Simulation summary

ZrAsBr, O substituting for Br in a sheet, 1 in 12
functional: LDA
remark: doubtful
average distance from the impurity site to the 3 nearest atoms: 2.085 Å

AuAgTe<sub>4</sub> in P2/c, #13, substitutional Se impurity at the Te site (3-fold site), 1 of 16 replaced
functional: PBEsol
average distance from the impurity site to the 3 nearest atoms: 2.623 Å

As, Ge substituting for As in a sheet, 1 in 32
functional: PBEsol
average distance from the impurity site to the 3 nearest atoms: 2.529 Å

beta-Si3N4 in P63/m, O substituting for N (site 1 of 2), 1 in 16
functional: PBEsol
average distance from the impurity site to the 3 nearest atoms: 1.807 Å
relative change in volume per atom: 0.843 %

Ge<sub>4</sub>Se<sub>3</sub>Te, substitutional Ga impurity at the Ge site (next to 2 Se and 1 Te) in a sheet, 1 of 16 replaced
functional: PBEsol
average distance from the impurity site to the 3 nearest atoms: 2.892 Å
relative variation of the area per atom: -0.638 %

Ga<sub>4</sub>TeSe<sub>3</sub> in P3m1, #156, substitutional Cl impurity at the Se site (site 2 of 3), 16.7% Cl substitution
functional: PBE+D3(BJ)
average distance from the impurity site to the 3 nearest atoms: 2.686 Å
relative change in volume per atom: -1.746 %

ZrGeO<sub>4</sub> in F222, #22, substitutional As impurity at the O site (3-fold site), biaxially strained by +1.5% in the ordered crystal's own (110) plane, 1 out of 20
functional: LDA
average distance from the impurity site to the 3 nearest atoms: 2.560 Å
relative change in volume per atom: 5.252 %

Ti<sub>2</sub>SSe<sub>2</sub>Te in P-3m1, #164, substitutional P impurity at the Se site (site 1 of 2), 25% P substitution
functional: PBE+D3(BJ)
average distance from the impurity site to the 3 nearest atoms: 2.384 Å
relative change in volume per atom: -3.182 %

VSnSe4 in P2/m, Br substituting for Se (next to 2 Sn and 1 V), 6.25% Br
functional: rev-vdW-DF2
remark: doubtful
average distance from the impurity site to the 3 nearest atoms: 2.857 Å

Ruddlesden–Popper Li<sub>2</sub>SrNb<sub>2</sub>O<sub>7</sub> in Cmcm, #63, substitutional Cl impurity at the O site (site 1 of 4), 1 of 14 replaced
functional: PBEsol
average distance from the impurity site to the 3 nearest atoms: 2.480 Å
relative change in volume per atom: 6.133 %

Ti<sub>4</sub>N<sub>4</sub>SO in Cm, #8, substitutional Si impurity at the N site (site 1 of 2), 1 of 12 replaced
functional: PBE
average distance from the impurity site to the 3 nearest atoms: 2.235 Å
relative change in volume per atom: -9.039 %

PtPdSe<sub>4</sub> in P2<sub>1</sub>/c, #14, substitutional P impurity at the Se site (site 2 of 2), 1 of 16 replaced
functional: rev-vdW-DF2
average distance from the impurity site to the 3 nearest atoms: 2.374 Å
relative change in volume per atom: -7.323 %